First-principles data

When an In_Sb^{×} center (site 5 of 8) in InGa6AlSb8 (P1) (32-site supercell) is calculated with r2SCAN, the mean outward NN displacement Δr around the defect is -0.025 Å and the maximum displacement of a host atom from its unrelaxed position is 0.119 Å.
We ran HSE06 on a Ca_In^{×} center in Ca5InGa2 (Fmmm) (32-site supercell) and found that its DOS within ~0.4 eV of EF is 0.621 states/eV per atom.
We ran r2SCAN on Pt2Al3 (P-3m1) and found that its DOS within ~0.4 eV of EF is 0.178 states/eV per atom.
We ran rVV10 on a neutral Cl vacancy (site 1 of 3) in MoOCl3 (C2) (30-atom cell) and found that its cell spin magnetic moment is 7 μB and its largest atomic spin magnetic moment is 0.642 μB.
When Y2PtSi3 (Fmmm) is calculated with PBEsol, the DOS within ~0.4 eV of EF is 0.356 states/eV per atom.
When a Hf_V^{×} center (next to 3 Se and 3 Te) in Hf3V2Se9Te (P3m1) (45-atom cell, μi = μi(pure element)) is calculated with r²SCAN+D3(BJ) (remark: doubtful: it includes the strain energy of another functional's geometry), the formation energy is -1.95 eV.
When the (11-20) CaLaAsSe surface (R3m) (slab thickness = 6.4 Å) is calculated with HISS, the valence band maximum below the vacuum level is 3.91 eV.
When an Al_Ga center (site 3 of 3) in Sr2Ir3AgGa4 (C222) (1 out of 12) is calculated with PET-OMat-S (machine-learned potential), the substitution energy E_sub is -0.22 eV.
We ran HISS on the (10-10) La3AuAl3Si2 surface (P-62m) (slab thickness = 18.7 Å) and found that its theoretical energy gap is 0.00 eV.
We ran MS-B86bl on the (0001) V2WMo2 surface (R-3m) (slab thickness = 4.4 Å) (remark: doubtful: it includes the strain energy of another functional's geometry) and found that its surface energy per unit area is 3.17 J m⁻².
When a neutral Ti vacancy in TiMoS2Se2 (P3m1) (24-atom cell, from the pure elements) is calculated with PET-MAD-S 1.6 (machine-learned potential) (remark: doubtful: it includes the strain energy of another functional's geometry), the formation energy is 4.85 eV.
We ran HSE06 on the (010) In3AsS3 surface (Cm) (slab thickness = 10.1 Å) and found that its theoretical smallest valence-to-conduction band gap at the same k-point is 2.042 eV.
When the (110) TaW5Mo4 surface (P4/mmm) (slab thickness = 4.5 Å) is calculated with BEEF-vdW, the workfunction is 4.74 eV.
We ran r²SCAN0 on a v_O^{×} center (site 7 of 9) in La5LuO9 (P3m1) (45-site supercell) and found that its theoretical widest DOS gap near the Fermi level EF is 4.458 eV and its theoretical energy separation between the highest filled and lowest empty states is 1.789 eV.
We ran PBEsol on Zr3Ta3Al2C4 (P3m1) and found that its lattice parameter a is 3.190 Å and its unit-cell edge length c is 19.28 Å.
When CoRh4PtNi2 (Cm) is calculated with PBEsol, the V/N is 12.7 Å^3/atom.
When the (100) ZrMo4 surface (I4/m) (slab thickness = 10.7 Å) is calculated with SG4 (remark: doubtful: it includes the strain energy of another functional's geometry), the surface energy per unit area is 2.86 J m⁻².
We ran r²SCAN+rVV10 on Mg substituting for In (site 1 of 8) in In2PAs (Cm) (1 in 16) and found that its theoretical widest DOS gap near the Fermi level EF is 0.578 eV and its theoretical energy separation between the highest filled and lowest empty states is 0.000 eV.
When TiRh5Ga4 (P4/mmm) is calculated with r2SCAN, the V/N is 13.8 Å^3/atom.
When a v_Al^{×} center (site 1 of 6) in Ru3NiAl6 (Amm2) (30-site supercell) is calculated with WC (remark: doubtful: the average over energy may be far from the value at the Fermi level itself, and can even change the other way), the DOS within ~0.4 eV of EF is 0.368 states/eV per atom.
We ran optB86b-vdW on the (001) AuAsTe surface (C2/m) (slab thickness = 11.8 Å) (remark: doubtful) and found that its DOS within ~0.2 eV of EF is 0.361 states/eV per atom.
We ran PBEsol on an Au_Rh center in Cr2Rh (Fd-3m) (1 out of 8) and found that its DOS within ~0.4 eV of EF is 0.926 states/eV per atom.
We ran HSE06 on Zn2Hg2S3Se (Pm) and found that its E_f is -0.57 eV atom⁻¹.
We ran rev-vdW-DF2 on La3Pt2Pd2Ge4 (Immm) and found that its DOS within ~0.4 eV of EF is 0.662 states/eV per atom.
We ran r2SCAN on the (010) Sr3Mg2Au3Sn surface (Amm2) (slab thickness = 13.5 Å) and found that its workfunction is 2.79 eV.
When MgHf2Ir3 (P4/mmm) is calculated with HSE06 (remark: doubtful: it includes the strain energy of another functional's geometry), the E_f is -0.94 eV atom⁻¹.
When the (111) Nb2Ru6B surface (Fm-3m) (slab thickness = 18.2 Å) is calculated with HSE06, the theoretical energy gap is 0.00 eV.
When a Ni_Pd center in VPd3 (Pm-3m) (1 out of 24) is calculated with r2SCAN (remark: doubtful), the cell spin magnetic moment is 10.57 μB.
When a Ca_Ag^{×} center in Ca2Ag (Pnma) (24-atom cell, Ca-rich growth conditions) is calculated with PBEsol, the formation energy is 0.99 eV.
We ran LDA on the (100) Al3B2As5 surface (I-4m2) (slab thickness = 7.4 Å) and found that its theoretical smallest valence-to-conduction band gap at the same k-point is 0.728 eV.
When HfSHBr (R3m) is calculated with GLLB-SC, the theoretical smallest valence-to-conduction band gap at the same k-point is 3.829 eV.
We ran LDA on Pt3Ag5 (R-3m) and found that its DOS within ~0.4 eV of EF is 0.445 states/eV per atom.